wurtzite GaN with Sr on 8.33% of the cation sites and Sn on 8.33% of the cation sites (stress-free, one quasi-random Ga40Sr4Sn4N48 cell) was studied in r2SCAN+rVV10, where its unit-cell volume per cation site equals 24.46 Å³, its axial ratio c/a equals 1.619 and its average internal cell parameter u, in units of c equals 0.3789. gaseous GeFI (name: fluoroiodogermylene) was studied in B2GP-PLYP-D3(BJ)//ωB97X-D3(BJ) (remark: not checked against measurements), where its adiabatic ionisation energy equals 9.34 eV and its adiabatic electron affinity equals 1.38 eV. N2H4 adsorbed on the bare (111) facet of Cu (coverage 1.14 per nm², intact) was studied in vdW-DF2 (remark: the same calculation in r2SCAN+rVV10 missed its lab check), where its electronic adsorption energy ΔE_ads, exothermic negative equals -0.48 eV. Within PBEsol on rescaled r2SCAN geometries, (103) cleavage of tungsten disilicide (I4/mmm, #139) (C11b structure, cut between atomic planes 2.00 Å apart, with W and Si outermost on both sides) (remark: not checked against measurements) is found to have a work of cleavage into two relaxed (1×1) surfaces of 5.35 J/m^2, an unrelaxed work of separation (both surfaces combined) of 5.66 J/m^2 and a rigid-block cohesive strength estimated at the separation of maximum traction in r2SCAN of 46.4 GPa.